DFT (r2SCAN) run on low-density amorphous structure of InGaZnO4 at 4.75 grams per cubic centimetre, O atom (bonded to 1 In, 1 Ga and 1 Zn; to 1 In, 2 Ga and 1 Zn without the defect; 2.42 Å from the defect) at an O vacancy (charge +2; the missing O was bonded to 2 In and 1 Zn; nearest metals Zn at 2.4 Å, Zn at 2.8 Å, In at 2.9 Å, Ga at 3.9 Å and Zn at 4.0 Å) (remark: such values missed their lab check; a learned potential made the glass; includes a lasting rearrangement of the glass; the sign means little, as η is near 1) finished: nuclear quadrupole coupling constant C_Q of ¹⁷O = 5.47 MHz, EFG asymmetry parameter η = 0.98